DFT results

Formula  System  Functional  Remark  Result
asymmetric 35° grain boundary (4 -7 7)/(-8 -3 3) in D022 Al3Ti  -  RPBE  not checked against measurements  GB energy 1.3 J/m2
substitutional Br at a top-layer Si site of the Si-terminated C54-TiSi2(111) surface  Br relaxes to an off-site position, axes chosen so that a < b < c  RPBE on rescaled rev-vdW-DF2 geometries  the same calculation in rev-vdW-DF2 missed its lab check on pure metals; the clean surface is partly reconstructed  reaction energy for substituting Br for Si, consuming HBr(g) and yielding ½ H2(g) and Si(s) -0.86 eV; seg. energy (ref. like site at depth 4.4 Å, negative favors this site) -3.69 eV
H-terminated Si0.75Ge0.25(001)-(2×1)  reaction H* + H* → H2(g) (recombinative desorption) at the two atoms of one dimer (Si-H and Si-H), 2.41 nm² supercell  ωB97M-V//r2SCAN+rVV10  not checked against measurements; one random arrangement of the alloy  ΔE to the non-interacting products (reaction energy) 2.35 eV; energy change of reaction up to the adsorbed products 2.27 eV; energy of desorption of the gaseous product 0.08 eV
bixbyite In2O3  vacancy–vacancy complex (V(O)–V(O)), most stable configuration of each charge state  HSE06 hybrid DFT  the pair may not be bound; its two charges lie on unlike sites or axes; not checked against measurements  CTL (+4/+2) referenced to the valence band edge, cell volume changed hydrostatically by -1.5% 1.448 eV; CTL (+4/+2) referenced to the valence band edge, cell volume changed hydrostatically by +1.5% 1.575 eV; thermodynamic transition level +4/+2 above the valence band edge for -2% biaxial strain on (001), in the most stable defect orientation 1.398 eV; thermodynamic transition level +4/+2 above the valence band edge for +2% biaxial strain on (001), in the most stable defect orientation 1.574 eV; ε(+4/+2) − E_VBM for the lowest-energy orientation under [110] uniaxial stress at -1% strain 1.501 eV; ε(+4/+2) − E_VBM for the lowest-energy orientation under [110] uniaxial stress at +1% strain 1.529 eV